Calculated properties

At the r2SCAN+rVV10 level, the reaction O-H* + GaBr3 → O-GaBr2* + HBr (first ligand exchange) on hydroxyl-covered β-Ga2O3(010) surface bearing 5.8 terminal and 5.8 bridging OH groups nm⁻² (surface supercell of 1.37 nm²) (remark: not checked against measurements) shows an E_ads of the unreacted molecule (negative = bound) of -1.86 eV, an energy change on going from the separated reactants to the separated products of -0.63 eV, a reaction energy at the most stable site found, from separated reactants to separated products of -1.22 eV, an energy of the adsorbed products relative to the separated reactants, before desorption of -1.05 eV and a product desorption energy of 0.42 eV.

At the level of a collision-limit estimate on ωB97M(2)//PBE0-D3(BJ), the gas-phase reaction MgCp(NMe2) → MgCp + NMe2 (remark: not checked against measurements) shows a log10 k_∞ (s⁻¹), upper bound, 200 °C of -12.3, a log10 k_∞ (s⁻¹), upper bound, 300 °C of -7.0 and a log10 k_∞ (s⁻¹), upper bound, 400 °C of -3.2.

At the rev-vdW-DF2 level, CH2CHCH2 adsorbed on Si-terminated NiSi2(111) precovered with 7.8 Si per nm² (1.15 nm² cell) (remark: the surface itself rearranges) shows a net Bader charge of the adsorbate of -1.74 e, an adsorption-induced work function shift Δφ of -0.33 eV and a wavenumber of the stiffest harmonic adsorbate mode of 2955 1/cm.

At the r2SCAN on HSE06 geometries level, a Be dopant on a Ga site complexed with an As dopant on a N site (Be_Ga–As_N) in wurtzite GaN (charge 0, spin 1/2, about Cs symmetry, nucleus: Ga with 4 N at 1.94 to 1.95 Å, 4.77 Å from the atom with the most spin, mean of 2 alike) shows an integrated spin magnetization in the atom's Voronoi volume of 0.009 electrons.